Q: What does ωB97M(2)//PBE0-D3(BJ) give for the gas-phase reaction Sr(dmap)2 + H2O → Sr(OH)(dmap) + Hdmap (dmap: 1-dimethylamino-2-propoxo) (remark: not checked against measurements; the saddle lies below the separated products; the reactants first form a complex; the barrier from the reactants' complex may be much higher)?
A: The one-step activation enthalpy at 298 K relative to the separated reactants is -92.2 kJ/mol.